Calculated properties

1. Al (Fm-3m), Ru-N pair (Ru on Al's site and interstitial N), 108-site supercell, 2.13 Å apart, sharing no host neighbours, N beside 3 Al: r²SCAN change in the relaxation volume on pairing 2.6 Å³, largest displacement of a host atom 0.12 Å, Bader charge of Ru -2.86 e, shortest Ru-Al distance 2.56 Å, displacement of Ru off the lattice site 0.33 Å, Bader charge of N -2.17 e
2. Cu (Fm-3m, no. 225), pair of substitutional Mg and S atoms on the Cu sublattice, 108-site supercell, 3.48 Å apart, on lattice sites 3.57 Å apart, sharing 4 host neighbours: r²SCAN change in the relaxation volume on pairing 0.7 Å³, largest displacement of a host atom 0.08 Å, Bader charge of Mg 1.53 e, shortest Mg-Cu distance 2.57 Å, displacement of Mg off the lattice site 0.03 Å, Bader charge of S -0.75 e
3. RuAl (Pm-3m, no. 221), interstitial O-O pair, CsCl type structure, 108-site supercell, 3.73 Å apart, sharing no host neighbours, each O beside 2 Al and 3 Ru: r²SCAN change in the relaxation volume on pairing 0.3 Å³, largest displacement of a host atom 0.32 Å, Bader charge of O -1.42 e, shortest O-Al distance 1.81 Å
4. Ir (Fm-3m, no. 225), Al_Ir-N_i pair, 108-site supercell, 4.22 Å apart, sharing 1 host neighbour, N beside 4 Ir: r²SCAN change in the relaxation volume on pairing -0.3 Å³, largest displacement of a host atom 0.30 Å, Bader charge of Al 2.24 e, shortest Al-Ir distance 2.55 Å, displacement of Al off the lattice site 0.08 Å, Bader charge of N -0.85 e